Computed values

O–H⁺ bonded proton at the (100)-plane 180° domain wall in Pca2₁ orthorhombic HfO2, with the tetragonal pattern reversed and the polar layers in register, charge +1, defect at (0.25, 0.75, 0.25) of the non-polar parent's cell, 3-fold O site, one defect per 51 Å² of wall by r²SCAN+rVV10 → smallest H bond length, most stable domain-wall configuration 0.97 angstrom, Q_B(H), lowest-energy site at the wall 0.57 e, shortest bond length of H in the energetically favoured domain 0.97 angstrom, q_Bader(H) in the preferred domain 0.58 e